PdTeSe in Pmn2_1 / r²SCAN / electron-phonon coupling parameter 0.713 / electron mean free path at 300 K 4.072 nm
Hf-Rh-Pd-Cu compound HfRhPdCu in Pmmm / r²SCAN / density of states N(E) averaged over approximately EF ± 0.2 eV 0.214 states/eV per atom / mean Fermi speed 3.574 10⁵ m/s / ħω_p (directional average) 2.731 eV / orientation-averaged ρλ product 39.92 10⁻¹⁶ Ω m²
Cd4SnTe5 in R-3m / r²SCAN / density of states N(E) averaged over approximately EF ± 0.2 eV 0.167 states/eV per atom
lithium lead phosphide LiPbP in P4/nmm / mBEEF / volume 20 A^3/atom
VZr2Se6 in P-31m / r²SCAN (remark: doubtful: it includes the strain energy of another functional's geometry) / E_f -1.3 eV/atom
Sr-Co-Ga compound SrCo2Ga2 in I4/mmm / r²SCAN / theoretical density 6.403 g/cm3 / average nearest-neighbor distance 2.526 angstrom / cell parameter a 4.170 angstrom / lattice parameter c 10.29 angstrom / Ga-site bond length averaged over the 4 nearest neighbours 2.330 angstrom
copper tin bromide Cu2SnBr6 in R-3 / HSE06+D3 / volume 29 A^3/atom
Mn-Fe-Rh compound Mn3FeRh2 in P4/mmm / r²SCAN / frequency of the lowest Γ-point optical mode (negative values denote imaginary frequencies) 114.4 cm-1